Calculated properties

DFT-r2SCAN run on ordered Sn₀.₁Si₀.₉ [R3m], using the GeSi₉ cell parameters finished: near-Fermi-level density of states (DOS, window half-width ≈ 0.2 eV) = 0.064 states/eV per atom
DFT-r2SCAN run on ordered VSi₀.₅Ge₀.₅ [Pmmm] finished: near-Fermi-level density of states (DOS, window half-width ≈ 0.2 eV) = 0.675 states/eV per atom
MS2 run on WAl₃ [I4/mmm] finished: near-Fermi-level density of states (DOS, window half-width ≈ 0.2 eV) = 0.659 states/eV per atom
DFT (LDA) run on chromium metal [Im3̄m] finished: near-Fermi-level density of states (DOS, window half-width ≈ 0.2 eV) = 0.686 states/eV per atom, avg. Fermi velocity vF = 5.574 10⁵ m/s, GH = 127.0 GPa, E_VRH = 334.5 GPa, elastic stiffness c11 = 577.3 GPa, elastic stiffness c12 = 169.1 GPa [experiment: shear modulus 115.4 GPa, Young's modulus 279 GPa (bcc), C11 339.8 GPa (bcc, 298 K), C12 67.8 GPa (bcc, single crystal, 298 K, adiabatic)]
DFT-PBE run on FeCoB₂ [P2₁/m], under uniaxial strain of -0.75% in the [010] direction finished: near-Fermi-level density of states (DOS, window half-width ≈ 0.2 eV) = 0.649 states/eV per atom, DOS spin polarization near EF = -65.69 %, max. atomic spin moment ms = 1.110 μ_B, energy difference ΔE with respect to the unstrained lattice = 0.395 meV per atom, uniaxial stress (tension positive) = -2.169 GPa
DFT-PBE run on hexagonal rhenium diboride, at 2 GPa finished: near-Fermi-level density of states (DOS, window half-width ≈ 0.2 eV) = 0.213 states/eV per atom
DFT-PBEsol run on WZrSiGe [Pmm2] finished: near-Fermi-level density of states (DOS, window half-width ≈ 0.2 eV) = 0.539 states/eV per atom
DFT-PBEsol run on HfCrN₂ [P6̄m2] (remark: doubtful) finished: near-Fermi-level density of states (DOS, window half-width ≈ 0.2 eV) = 0.412 states/eV per atom
DFT-PBEsol run on NbRe [Cmmm] finished: near-Fermi-level density of states (DOS, window half-width ≈ 0.2 eV) = 0.570 states/eV per atom, avg. Fermi velocity vF = 7.091 10⁵ m/s
TPSS run on ZrNbC2 [Pmmn] finished: near-Fermi-level density of states (DOS, window half-width ≈ 0.2 eV) = 0.321 states/eV per atom
DFT-r2SCAN run on Pt [Fm-3m] finished: near-Fermi-level density of states (DOS, window half-width ≈ 0.2 eV) = 1.784 states/eV per atom, avg. Fermi velocity vF = 4.224 10⁵ m/s
DFT-PBEsol run on cadmium germanium phosphide [R3m], biaxial ε∥ = +3%, (0001) plane finished: near-Fermi-level density of states (DOS, window half-width ≈ 0.2 eV) = 0.240 states/eV per atom, avg. Fermi velocity vF = 3.451 10⁵ m/s, energy difference ΔE with respect to the unstrained lattice = 14.61 meV per atom, mean in-plane normal stress in the tension-positive convention = 3.444 GPa
DFT-PBEsol run on ReVAsP [P3m1], at 1.5 GPa finished: near-Fermi-level density of states (DOS, window half-width ≈ 0.2 eV) = 0.617 states/eV per atom, avg. Fermi velocity vF = 3.843 10⁵ m/s
LAK run on HfSi2 [Fddd], on the lattice of TiSi2 finished: near-Fermi-level density of states (DOS, window half-width ≈ 0.2 eV) = 0.250 states/eV per atom
DFT-r2SCAN run on HfMo3N4 [P-3m1] finished: near-Fermi-level density of states (DOS, window half-width ≈ 0.2 eV) = 0.354 states/eV per atom
vdW-DF-cx run on hexagonal diamond tin (remark: doubtful) finished: near-Fermi-level density of states (DOS, window half-width ≈ 0.2 eV) = 0.040 states/eV per atom
r²SCAN+rVV10 run on Rh₄SnAs [R3̄m] finished: near-Fermi-level density of states (DOS, window half-width ≈ 0.2 eV) = 0.517 states/eV per atom
rev-vdW-DF2 run on silver arsenide [Pmm2], biaxial ε∥ = -2%, (001) plane finished: near-Fermi-level density of states (DOS, window half-width ≈ 0.2 eV) = 0.304 states/eV per atom, avg. Fermi velocity vF = 7.692 10⁵ m/s, energy difference ΔE with respect to the unstrained lattice = 4.300 meV per atom, mean in-plane normal stress in the tension-positive convention = -2.068 GPa
revPBE run on L12 Pd₃Au finished: near-Fermi-level density of states (DOS, window half-width ≈ 0.2 eV) = 1.232 states/eV per atom, avg. Fermi velocity vF = 2.977 10⁵ m/s
DFT-PBE run on MoTiN₂ [P4/mmm], at 2.5 GPa finished: near-Fermi-level density of states (DOS, window half-width ≈ 0.2 eV) = 0.570 states/eV per atom
DFT-r2SCAN run on Ta₂NbCN₂ [P3m1] finished: near-Fermi-level density of states (DOS, window half-width ≈ 0.2 eV) = 0.394 states/eV per atom
DFT-PBE run on MnS [Fm-3m] (remark: not the ground state) finished: near-Fermi-level density of states (DOS, window half-width ≈ 0.2 eV) = 0.596 states/eV per atom, avg. Fermi velocity vF = 5.770 10⁵ m/s, DOS spin polarization near EF = -18.54 %, max. atomic spin moment ms = 3.820 μ_B [experiment: ordered moment 5 μB (α, for Mn, low temperature, neutron diffraction)]
rev-vdW-DF2 run on cadmium silicon phosphide [R3m], using the PbSiP₂ cell parameters finished: near-Fermi-level density of states (DOS, window half-width ≈ 0.2 eV) = 0.462 states/eV per atom, avg. Fermi velocity vF = 3.463 10⁵ m/s
rev-vdW-DF2 run on NbZrN₂ [P4/mmm], using the HfZrN₂ cell parameters (remark: doubtful: the k-mesh, or the interpolation on it, may be too coarse) finished: near-Fermi-level density of states (DOS, window half-width ≈ 0.2 eV) = 0.476 states/eV per atom, avg. Fermi velocity vF = 7.790 10⁵ m/s